Calculated properties

At the DFT-r2SCAN level, Re<sub>4</sub>OsN (space group P-6m2) shows an E<sub>form</sub> of -0.1 eV atom⁻¹.

At the DFT-r2SCAN level, WIr<sub>8</sub>Tl (space group I4/mmm) shows an E<sub>form</sub> of 0.0 eV atom⁻¹.

At the DFT-HSE06 level, LiNd<sub>3</sub>CuHf(SO<sub>4</sub>)<sub>4</sub>(TeO<sub>3</sub>)<sub>4</sub> (space group P1) (remark: 4f moments left out; the magnetic order is undecided) shows a total magnetic moment per atom of 0.0 μB/atom.

According to a learned potential, on slabs that it relaxed and DFT didn't, SrSi(BO<sub>3</sub>)<sub>2</sub> (space group Ibam) has an area-weighted surface energy of the Wulff shape (MLIP-relaxed slabs, no DFT relaxation) of 0.48 J m⁻², a Wulff area fraction of the main facet family from slabs relaxed with a machine-learning potential but not with DFT of 49 %, an equilibrium crystal shape (ECS) flatness (slabs relaxed by ML potential, not DFT) of 1.67, an elongation of the Wulff polyhedron based on surface slabs relaxed by a machine-learned force field instead of DFT of 1.15 and an equilibrium morphology sphericity (slabs optimised by ML potential, not by DFT) of 0.80.

At the RPBE level, a (112)-oriented YNiGe surface (space group I4<sub>1</sub>md) shows a ΔE_C (RPBE) of 2.07 eV.

According to DFT-r2SCAN, NdAl3C3 (space group P63/mmc) (remark: 4f moments left out) has a total magnetic moment per atom of 0.0 μB/atom.

At the DFT-HSE06 level, Ag<sub>2</sub>FeSnSe<sub>4</sub> (space group Pmn2<sub>1</sub>) shows a calculated VBM–CBM gap of 0.9 eV.

According to r2SCAN+U, GaVO<sub>3</sub> (space group P-1) has a calculated minimum direct band gap of 1.60 eV.